Calculated properties

AlTiSr₂O₆ (space group Fm3̄m) was studied in MACE-MPA-0 (machine-learned potential), where its compression modulus equals 152 GPa.
half-Heusler SnAuSc (-1% [001] uniaxial strain) was studied in HSE06, where its computed E_g^dir equals 1.676 eV.
Cu₃CaGe (space group P4mm) was studied in r2SCAN, where its mean atomic volume equals 16.9 Å³/atom.
Within G0W0+BSE, Mg₂PN₃ (space group Cmc2₁) is found to have a binding energy of the lowest zero-momentum exciton of 0.735 eV and a BSE refractive index at 589 nm of 2.046.
Within WC, Al₃Ir₃Ti₂HfMg₃ (space group Imm2) (remark: doubtful: it includes the strain energy of another functional's geometry) is found to have an energy relative to the composition-weighted average of MgTiIrAl and MgHfIrAl in their F4̄3m forms of 2.433 meV/atom.
magnesium acetylide (MgC₂) (space group P4₂/mnm) was studied in HSE06+BSE, where its binding energy of the lowest zero-momentum exciton equals 0.464 eV and its BSE refractive index at 589 nm equals 2.106.
Y6Mg2AlIn3 (space group I4mm) (on the lattice of Y6Zn2AlIn3) was studied in r2SCAN (remark: without LO-TO splitting), where its highest Γ-point phonon frequency equals 260 cm⁻¹.
Within r2SCAN-L, ZnRh₂Ta (space group Pmmm) is found to have a DOS within ~0.2 eV of E_F of 0.534 states/eV per atom and a mean carrier speed at the Fermi energy of 4.546 10⁵ m/s.
Within PET-OMAD-S (machine-learned potential), InAu₂Ag₄ (space group Cm) is found to have a compression modulus of 116 GPa.
Ga₄InCuSe₈ (space group P4̄2m) was studied in Hartree-Fock, where its computed E_g^dir equals 7.695 eV.
Within PBEsol, BaMg₂AsBi (space group P3m1) is found to have a computed band gap E_g of 0.56 eV.
Within r2SCAN50, SbOF (space group P21) is found to have a computed band gap E_g of 6.78 eV.
Within r2SCAN+D4, AlZn₂AgSO₃ (space group Cm) is found to have a mean electronic dielectric constant ε_∞ of 4.758 and a direction-averaged n(0) of 2.181.
Ga₂In₂As₃P (space group R3m) was studied in PET-OMat-S (machine-learned potential), where its formation enthalpy equals -0.15 eV per atom.
Within LDA+SOC, TiAgAu (space group I4mm) is found to have a net magnetic moment μ of 0.06 μ_B/atom.
Within HISS, Ti5Nb (space group P6/mmm) is found to have a compression modulus of 145 GPa.